DFT results

Q: What does harmonic transition-state theory on RPBE//rev-vdW-DF2 give for CH3C(O)NCH* + O* → CH3C(O)NC* + OH* on Cu(111)?
A: The log₁₀(k_1/s⁻¹), forward step, per site with θ = 1 for each adsorbed reactant, T = 200 °C is 10.2, the log₁₀(k_1/s⁻¹), forward step, per site with θ = 1 for each adsorbed reactant, T = 300 °C is 10.9, the log₁₀(k_1/s⁻¹), forward step, per site with θ = 1 for each adsorbed reactant, T = 400 °C is 11.4 and the log10 of the reverse rate constant in s⁻¹ at 300 °C, per site at unit coverages is 3.5.

Q: What does harmonic transition-state theory on RPBE//rev-vdW-DF2 give for the reaction Ru(cyclo[CH2CHCHCHCHCH])(PhEt)* → Ru(PhEt)* + cyclo[CH2CHCHCHCHCH]* on Ru(0001) (PhEt: ethylbenzene) (remark: the saddle has no imaginary mode on a rigid slab; the barrier may be far too high, as the path may not begin at the reactant's lowest pose; DFT didn't follow the whole path)?
A: The base-10 logarithm of the forward reaction rate constant in s⁻¹ at 200 °C is 3.5, the base-10 logarithm of the forward reaction rate constant in s⁻¹ at 300 °C is 5.1, the base-10 logarithm of the forward reaction rate constant in s⁻¹ at 400 °C is 6.3 and the log10 of the reverse rate constant in s⁻¹ at 300 °C, per site at unit coverages is -9.2.

Task: estimate the harmonic transition-state theory on optB88-vdW//rev-vdW-DF2 result for the Zn(C2H5)F* fragmentation step giving ZnF* + C2H5* on an Mo(110) slab (remark: the same calculation in rev-vdW-DF2 missed its lab check on barriers).
Answer: base-10 logarithm of the forward reaction rate constant in s⁻¹ at 200 °C 12.2, base-10 logarithm of the forward reaction rate constant in s⁻¹ at 300 °C 12.3, base-10 logarithm of the forward reaction rate constant in s⁻¹ at 400 °C 12.4, log10 of the reverse rate constant in s⁻¹ at 300 °C, per site at unit coverages 5.0 and reactive sticking coefficient at 300 °C (log10) 0.0

Q: What does harmonic transition-state theory on optB88-vdW//rev-vdW-DF2 give for *SiH2N(C(CH3)(NCH3))(CH3) → *Me-amd + *SiH2 on RuSi(110) (CsCl type, Ru/Si-term.) (Me-amd: N,N'-dimethylacetamidinate) (remark: the same calculation in rev-vdW-DF2 missed its lab check on barriers)?
A: The base-10 logarithm of the forward reaction rate constant in s⁻¹ at 200 °C is 4.9, the base-10 logarithm of the forward reaction rate constant in s⁻¹ at 300 °C is 6.3, the base-10 logarithm of the forward reaction rate constant in s⁻¹ at 400 °C is 7.2 and the log10 of the reverse rate constant in s⁻¹ at 300 °C, per site at unit coverages is 9.3.

Task: estimate the harmonic transition-state theory on r2SCAN+rVV10//rev-vdW-DF2 result for the reaction CH3C(O)2CHC(CH3)O* → CH3C(CH)O* + CH3C(O)O* on Ir(111) (remark: the same calculation in rev-vdW-DF2 missed its lab check on barriers).
Answer: base-10 logarithm of the forward reaction rate constant in s⁻¹ at 200 °C 11.5, base-10 logarithm of the forward reaction rate constant in s⁻¹ at 300 °C 11.8, base-10 logarithm of the forward reaction rate constant in s⁻¹ at 400 °C 12.0 and log10 of the reverse rate constant in s⁻¹ at 300 °C, per site at unit coverages -1.6

Q: What does harmonic transition-state theory on optB88-vdW//rev-vdW-DF2 give for the reaction Rh(acac)(CO)2* + O* → Rh(acac)(CO)* + CO2* on Rh(111) precovered with 5.1 O per nm² (1.57 nm² cell, acac: acetylacetonate) (remark: the same calculation in rev-vdW-DF2 missed its lab check on clean surfaces' barriers; the barrier may be too low, as DFT didn't follow the whole path; DFT didn't follow the whole path; may be too fast, as any rise to the separated fragments isn't counted)?
A: The log₁₀(k_1/s⁻¹), forward step, per site with θ = 1 for each adsorbed reactant, T = 200 °C is -1.2, the log₁₀(k_1/s⁻¹), forward step, per site with θ = 1 for each adsorbed reactant, T = 300 °C is 1.3 and the log₁₀(k_1/s⁻¹), forward step, per site with θ = 1 for each adsorbed reactant, T = 400 °C is 3.1.

Q: What does harmonic transition-state theory on rev-vdW-DF2 give for dissociation of adsorbed CH3CH(CH3)NCHCH3 into CH3CH(CH3)NCCH3* and H* on Si-terminated CoSi2(111) (remark: this method missed its lab check on barriers; the barrier may be too low, as DFT didn't follow the whole path)?
A: The base-10 logarithm of the forward reaction rate constant in s⁻¹ at 200 °C is 9.2, the base-10 logarithm of the forward reaction rate constant in s⁻¹ at 300 °C is 10.0, the base-10 logarithm of the forward reaction rate constant in s⁻¹ at 400 °C is 10.5, the log10 of the reverse rate constant in s⁻¹ at 300 °C, per site at unit coverages is 4.7 and the reactive sticking coefficient at 300 °C (log10) is 0.0.

Q: What does harmonic transition-state theory on r2SCAN+rVV10//rev-vdW-DF2 give for the reaction Al(CH3CH(CH2)CH3)I* → AlI* + CH3CH(CH2)CH3* on Al-terminated Al3Ta(110) (remark: the same calculation in rev-vdW-DF2 missed its lab check on barriers)?
A: The base-10 logarithm of the forward reaction rate constant in s⁻¹ at 200 °C is 4.8, the base-10 logarithm of the forward reaction rate constant in s⁻¹ at 300 °C is 6.1 and the base-10 logarithm of the forward reaction rate constant in s⁻¹ at 400 °C is 7.0.

Q: What does harmonic transition-state theory on r2SCAN+rVV10//rev-vdW-DF2 give for Al–Cl bond cleavage in Al(acac)Cl* giving Al(acac)* + Cl* on CoAl(110) with Al/Co termination (acac: acetylacetonate) (remark: the same calculation in rev-vdW-DF2 missed its lab check on barriers; the program warned about an electronic state; the slab's lower magnetic state isn't used)?
A: The base-10 logarithm of the forward reaction rate constant in s⁻¹ at 200 °C is 9.4, the base-10 logarithm of the forward reaction rate constant in s⁻¹ at 300 °C is 10.4 and the base-10 logarithm of the forward reaction rate constant in s⁻¹ at 400 °C is 11.1.

Task: estimate the harmonic transition-state theory on rev-vdW-DF2 result for the reaction MoH2(cyclo[CCHCHCHCH])(Cp)* → MoH2(Cp)* + cyclo[CCHCHCHCH]* on Si-terminated tetragonal MoSi2(112) (remark: this method missed its lab check on barriers; the barrier may be far too high, as the path may not begin at the reactant's lowest pose; an earlier saddle may be higher; no saddle, and the path may rise further).
Answer: base-10 logarithm of the forward reaction rate constant in s⁻¹ at 200 °C 2.7, base-10 logarithm of the forward reaction rate constant in s⁻¹ at 300 °C 4.7, base-10 logarithm of the forward reaction rate constant in s⁻¹ at 400 °C 6.1 and log10 of the reverse rate constant in s⁻¹ at 300 °C, per site at unit coverages 1.1

Q: What does harmonic transition-state theory on r2SCAN+rVV10//rev-vdW-DF2 give for the reaction Mo((CH3)3CN)2(CH3NCH2)(N(CH3)2)* → Mo((CH3)3CN)2(N(CH3)2)* + CH3NCH2* on Mo/N-terminated β-Mo2N(001) (remark: the same calculation in rev-vdW-DF2 missed its lab check on barriers; the program warned about an electronic state; no saddle, and the path may rise further)?
A: The base-10 logarithm of the forward reaction rate constant in s⁻¹ at 200 °C is 11.1, the base-10 logarithm of the forward reaction rate constant in s⁻¹ at 300 °C is 11.4, the base-10 logarithm of the forward reaction rate constant in s⁻¹ at 400 °C is 11.6 and the log10 of the reverse rate constant in s⁻¹ at 300 °C, per site at unit coverages is 4.6.

Task: estimate the harmonic transition-state theory on rev-vdW-DF2 result for the bond-breaking step that turns adsorbed AlCl2 into adsorbed AlCl plus chlorine adatom on Al/Sc-terminated Al3Sc(111) (remark: this method missed its lab check on barriers).
Answer: base-10 logarithm of the forward reaction rate constant in s⁻¹ at 200 °C 10.6, base-10 logarithm of the forward reaction rate constant in s⁻¹ at 300 °C 11.0, base-10 logarithm of the forward reaction rate constant in s⁻¹ at 400 °C 11.3 and log10 of the reverse rate constant in s⁻¹ at 300 °C, per site at unit coverages 10.3

Q: What does harmonic transition-state theory on rev-vdW-DF2 give for the reaction AlH3(N(CH3)3)* → AlH2(N(CH3)3)* + H* on Al-terminated γ-TiAl(110) (remark: this method missed its lab check on barriers)?
A: The base-10 logarithm of the forward reaction rate constant in s⁻¹ at 200 °C is 11.3, the base-10 logarithm of the forward reaction rate constant in s⁻¹ at 300 °C is 11.6, the base-10 logarithm of the forward reaction rate constant in s⁻¹ at 400 °C is 11.8, the log10 of the reverse rate constant in s⁻¹ at 300 °C, per site at unit coverages is 9.4 and the reactive sticking coefficient at 300 °C (log10) is 0.0.

Q: What does harmonic transition-state theory on RPBE//rev-vdW-DF2 give for the dissociation of adsorbed CCHC into adsorbed CHC and C on Si/Ti-terminated C54 TiSi2(131) (a < b < c setting) (remark: the barrier may be too low, as DFT didn't follow the whole path)?
A: The base-10 logarithm of the forward reaction rate constant in s⁻¹ at 200 °C is -2.9, the base-10 logarithm of the forward reaction rate constant in s⁻¹ at 300 °C is 0.0 and the base-10 logarithm of the forward reaction rate constant in s⁻¹ at 400 °C is 2.1.

Task: estimate the harmonic transition-state theory on rev-vdW-DF2 result for the reaction Ti(N(CH3)2)2Cl2* → Ti(N(CH3)2)2Cl* + Cl* on N/Ti-terminated TiN(100) (remark: this method missed its lab check on barriers).
Answer: base-10 logarithm of the forward reaction rate constant in s⁻¹ at 200 °C 1.8, base-10 logarithm of the forward reaction rate constant in s⁻¹ at 300 °C 3.9, base-10 logarithm of the forward reaction rate constant in s⁻¹ at 400 °C 5.3, log10 of the reverse rate constant in s⁻¹ at 300 °C, per site at unit coverages 10.1 and reactive sticking coefficient at 300 °C (log10) 0.0

Task: estimate the harmonic transition-state theory on r2SCAN+rVV10//rev-vdW-DF2 result for Ti(CH3)I3* → TiI3* + CH3* on Al-terminated Al3Ti(110) (remark: the same calculation in rev-vdW-DF2 missed its lab check on barriers; may include the slab's own magnetism).
Answer: base-10 logarithm of the forward reaction rate constant in s⁻¹ at 200 °C 10.0, base-10 logarithm of the forward reaction rate constant in s⁻¹ at 300 °C 10.6, base-10 logarithm of the forward reaction rate constant in s⁻¹ at 400 °C 11.1 and log10 of the reverse rate constant in s⁻¹ at 300 °C, per site at unit coverages 10.1

Q: What does harmonic transition-state theory on optB88-vdW//rev-vdW-DF2 give for *SiBr3N(CH3)2 → *N(CH3)2 + *SiBr3 on the Si-terminated (112) facet of tetragonal-phase WSi2 (remark: the same calculation in rev-vdW-DF2 missed its lab check on barriers; the saddle is mainly another motion than the bond's breaking; further bonds break past the saddle)?
A: The base-10 logarithm of the forward reaction rate constant in s⁻¹ at 200 °C is 5.5, the base-10 logarithm of the forward reaction rate constant in s⁻¹ at 300 °C is 6.8, the base-10 logarithm of the forward reaction rate constant in s⁻¹ at 400 °C is 7.8, the log10 of the reverse rate constant in s⁻¹ at 300 °C, per site at unit coverages is -4.6 and the reactive sticking coefficient at 300 °C (log10) is -2.8.

Q: What does harmonic transition-state theory on r2SCAN+rVV10//rev-vdW-DF2 give for the reaction CH3* → CH2* + H* on Al/Ni-terminated NiAl(110) precovered with 5.3 CH3 per nm² (periodic surface cell of 0.94 square nanometres) (remark: the same calculation in rev-vdW-DF2 missed its lab check on clean surfaces' barriers)?
A: The base-10 logarithm of the forward reaction rate constant in s⁻¹ at 200 °C is 5.1, the base-10 logarithm of the forward reaction rate constant in s⁻¹ at 300 °C is 6.4, the base-10 logarithm of the forward reaction rate constant in s⁻¹ at 400 °C is 7.4 and the log10 of the reverse rate constant in s⁻¹ at 300 °C, per site at unit coverages is 8.1.

Task: estimate the harmonic transition-state theory on rev-vdW-DF2 result for dissociation of adsorbed SiH2Br into SiHBr* and H* on Si-terminated NbSi2(10-12) (remark: this method missed its lab check on barriers; further bonds break past the saddle).
Answer: base-10 logarithm of the forward reaction rate constant in s⁻¹ at 200 °C 13.0, base-10 logarithm of the forward reaction rate constant in s⁻¹ at 300 °C 13.1, base-10 logarithm of the forward reaction rate constant in s⁻¹ at 400 °C 13.1 and log10 of the reverse rate constant in s⁻¹ at 300 °C, per site at unit coverages 9.6

Q: What does harmonic transition-state theory on optB88-vdW//rev-vdW-DF2 give for the bond-breaking step that turns adsorbed CH3N(CH2)CH2 into adsorbed CH3N(CH)CH2 plus hydrogen adatom on Al/Ir-terminated IrAl(110) (remark: the same calculation in rev-vdW-DF2 missed its lab check on barriers)?
A: The base-10 logarithm of the forward reaction rate constant in s⁻¹ at 200 °C is 3.5, the base-10 logarithm of the forward reaction rate constant in s⁻¹ at 300 °C is 5.2, the base-10 logarithm of the forward reaction rate constant in s⁻¹ at 400 °C is 6.4 and the log10 of the reverse rate constant in s⁻¹ at 300 °C, per site at unit coverages is 1.4.

Task: estimate the harmonic transition-state theory on r2SCAN+rVV10//rev-vdW-DF2 result for the dissociation of adsorbed SiCl2 into adsorbed SiCl and Cl on Ni/Si-terminated NiSi(010) (b < a < c setting) (remark: the same calculation in rev-vdW-DF2 missed its lab check on barriers; the surface itself rearranges).
Answer: base-10 logarithm of the forward reaction rate constant in s⁻¹ at 200 °C 7.1, base-10 logarithm of the forward reaction rate constant in s⁻¹ at 300 °C 8.1, base-10 logarithm of the forward reaction rate constant in s⁻¹ at 400 °C 8.8, log10 of the reverse rate constant in s⁻¹ at 300 °C, per site at unit coverages 4.8 and reactive sticking coefficient at 300 °C (log10) 0.0